First-principles data

Calculations on monoclinic HfO2 of space group P21/c doped with La (6.25% of cation sites) and Al (6.25% of cation sites), compensated by vacancies on 3.12% of O sites (stress-free, one quasi-random Hf28La2Al2O62 cell) with LDA (remark: not checked against measurements) yield an average high-frequency dielectric constant ε_∞ of 4.87.
Calculations on a Ga atom (with a share of the trapped electrons; neighbours O at 1.88, 1.92 and 1.92 Å; nearest metal Ga at 2.56 Å; 1.55 Å from the defect) at an O vacancy (charge 0; the missing O was bonded to 1 In and 2 Ga; nearest metals Ga at 1.5 Å, Ga at 1.6 Å, In at 2.3 Å, Zn at 3.1 Å and Ga at 3.4 Å) in amorphous multicomponent oxide with In, Ga and Zn cations in a mole ratio of 1:1:2 with r²SCAN ΔSCF (remark: not checked against measurements; a learned potential made the glass) yield a Ga 2p BE shift vs. mean Ga BE of the defect-free film of 0.00 eV.
Calculations on the HF-aided breaking of the Si-F bond of Si(OH)F2-F by H2O under aqueous conditions (3 further explicit waters, etchant at 1 mol/L, associative path) with ωB97M-V/SMD//B3LYP-D4 (remark: this method missed its lab check) yield a gas-phase ΔE_el part of the activation Gibbs energy at 25 °C of -1.1 kJ mol⁻¹, a continuum solvation contribution to ΔG‡ at 25 °C of 86.4 kJ mol⁻¹, a zero-point component ΔE_ZPE of the Gibbs activation energy at 25 °C of -15.9 kJ mol⁻¹, a thermal enthalpy term ΔH‡_therm of the Gibbs energy of activation at 25 °C of -1.4 kJ mol⁻¹ and an entropic component of the activation free energy (−TΔS, 25 °C) of -0.5 kJ mol⁻¹.
With rev-vdW-DF2//r²SCAN+rVV10, we obtain for the reaction O-H* + Hf(MeCp)2Me(OMe) → O-Hf(MeCp)2(OMe)* + CH4 (Hf(MeCp)2Me(OMe) = methoxo(methyl)bis(methylcyclopentadienyl)hafnium) at a full inhibitor layer of (dimethylamino)trimethylsilane (bound by SiMe3(NMe2) + H* → SiC3H9* + C2H7N; 2.8 per nm²) on a-SiO2 with a surface OH coverage of 4.1 per nm² (1.45 nm² cell) (remark: not checked against measurements; a structure isn't fully relaxed; from a constrained structure, not a true saddle; one patch of a glass that a learned potential made; the slab has a lower form) an apparent barrier (transition state vs. separated reactants) of 3.06 eV, a ΔE‡ (from the adsorbed state) of 3.69 eV and a ΔE‡ shift of the TS level by the inhibitor (inhibited − uninhibited, best site on each) of 3.78 eV.
With r²SCAN + Landauer transport, we obtain for F occupying an interstitial site at the CsCl-type RuAl Σ5 (310)/[001] symmetric tilt grain boundary (3.55 solute atoms per nm²) (remark: this method missed its lab check on pure metals' clean boundaries; may not be converged) a ΔRA relative to the clean boundary of -0.27 fΩ m², a specific resistance of 2.12 fΩ m², a mean electron reflection probability of 73.5 % and an areal Landauer conductance of 0.3462 ×10¹⁵ S/m².
Calculations on a surface Al atom (bonded to 5 O, and to F of the adsorbate; 2.0 Å below the adsorbate-free surface's top heavy atom) beside intact adsorbed TaF5 on amorphous Al2O3 with 7.2 OH per nm² (coverage 0.90 per nm²) with r²SCAN ΔSCF on r²SCAN+rVV10 geometries (remark: its lab check passed, but had no case like this; one small patch, and a learned potential made the glass; the surface is metastable, as it has a lower form; its calibration, in a metal, may not carry over; a bond of the surface opens) yield an E_B(Al 2p3/2) (adsorbate-free surface E_vac = 0, calibrated to one experimental line) of 79.70 eV.
With r2SCAN, we obtain for Lu2CoGa8 (No. 123) (r2SCAN structure) a v_F (Fermi-surface average) of 7.83 ×10⁵ m/s.
With ωB97X-D3(BJ), we obtain for gaseous Mo(PF3)4⁻ (doublet, anion of: tetrakis(trifluorophosphine)molybdenum) an energy of zero-point vibrations of 1.137 eV.
Calculations on an anatase cell of 8 TiO2 units in which lead replaces 1 of the titanium atoms and fluorine replaces 2 of the oxygen atoms (lowest arrangement found, stress-free, space group P-42m, the ideal anatase cell's axes a ≤ b, single domain at 0 K and fixed strain) with r²SCAN+rVV10 with PBEsol's Born charges and ε∞ (remark: this method missed its lab check) yield a secant permittivity along b between ±1 MV/cm of 47.2, a change in polarization along b on applying 1 MV/cm of 4.09 μC cm⁻² and a stored energy density at 1 MV/cm along the b axis of 2.00 J/cm³.
Calculations on SiCH3 adsorbed on Si-terminated ZrSi2(021) (axes c < a < b) with rev-vdW-DF2 yield a shortest bond from adsorbate Si to surface Si of 2.42 Å, a minimum adsorbate–surface Si–Zr distance of 2.96 Å, a C-H bond length of the adsorbed species of 1.10 Å and a C-Si bond length of the adsorbed species of 1.89 Å.
With LAK ΔSCF on r²SCAN geometries, we obtain for an O atom (neighbours Ga at 1.87 Å (which has 5 O), Ga at 1.99 Å (5 O), In at 2.08 Å (6 O); 2.54 Å from the defect) at interstitial H (charge -1; as H on metal; nearest metals In at 1.9 Å, In at 1.9 Å, Ga at 2.5 Å, Ga at 2.6 Å and In at 3.2 Å) in non-crystalline In-Ga oxide of metal composition In:Ga = 2:1 (remark: not checked against measurements; a learned potential made the glass; usually not the lowest form at this charge; includes a lasting rearrangement of the glass; without the cell's charged background, about 0.2 eV higher per unit of positive charge) an O 1s BE shift vs. mean O BE of the defect-free film of -0.51 eV.
With HSE06, we obtain for O_i in amorphous InGaZnO4 generated with a cooling rate of 270 K/ps (at a site where it rests at charge 0 as a peroxide ion, with O bonded to Zn at 1.91 Å, Ga at 2.05 Å, and O bonded to Ga at 1.98 Å, Zn at 1.99 Å) (remark: a learned potential made the glass; not checked against measurements, and a related check on crystals missed; the RPA puts such levels lower in energy; one site in one model) a (0/2-) thermodynamic transition level below the conduction band edge of 1.10 eV.